First-principles data

Formula; Case; Functional; Remark; ΔE_seg of the lowest-energy segregation site vs. the most stable bulk Ir site (negative = favourable) [eV]
Mn-doped Σ7 (321)[-111] symmetric tilt grain boundary of fcc Ir; 1.21 solute atoms per nm²; RPBE; "the same calculation in r2SCAN missed its lab check; the functionals disagree on the sign"; -0.02